We ran DD-RSH-CAM on a selenium-for-oxygen substitution in α-quartz silicon dioxide in P3_221, #154 and found that its nearest-neighbor Se-O distance (charge state +2) is 1.86 Å, its Se displacement from the ideal lattice site, charge state +2 is 1.10 Å, its nearest-neighbor Se-Si distance (charge state +1) is 2.28 Å, its Se displacement from the ideal lattice site, charge state +1 is 0.75 Å, its nearest-neighbor Se-Si distance (charge state 0) is 2.18 Å and its Se displacement from the ideal lattice site, charge state 0 is 0.76 Å.
When Se on O's site in cubic Y2O3 in Ia-3 is calculated with HSE06 (remark: this charge state isn't settled), the nearest-neighbor Se-O distance (charge state +6) is 1.69 Å, the Se displacement from the ideal lattice site, charge state +6 is 2.40 Å, the nearest-neighbor Se-O distance (charge state +4) is 1.77 Å, the Se displacement from the ideal lattice site, charge state +4 is 2.05 Å, the nearest-neighbor Se-O distance (charge state +2) is 1.84 Å and the Se displacement from the ideal lattice site, charge state +2 is 1.34 Å.
When Se on O's site in hexagonal La2O3 in P-3m1 (on the 1a site with 6 La + 6 O neighbours at a mean 2.94 Å) is calculated with r²SCAN (remark: this charge state isn't settled), the nearest-neighbor Se-O distance (charge state +6) is 1.72 Å, the Se displacement from the ideal lattice site, charge state +6 is 0.15 Å, the nearest-neighbor Se-O distance (charge state +2) is 1.87 Å and the Se displacement from the ideal lattice site, charge state +2 is 0.03 Å.
When a selenium-for-oxygen substitution in rutile titania in P4_2/mnm, #136 is calculated with DD-RSH-CAM, the nearest-neighbor Se-O distance (charge state +6) is 1.68 Å, the Se displacement from the ideal lattice site, charge state +6 is 1.61 Å, the nearest-neighbor Se-O distance (charge state +4) is 1.72 Å, the Se displacement from the ideal lattice site, charge state +4 is 1.52 Å, the nearest-neighbor Se-Ti distance (charge state 0) is 2.38 Å and the Se displacement from the ideal lattice site, charge state 0 is 0.51 Å.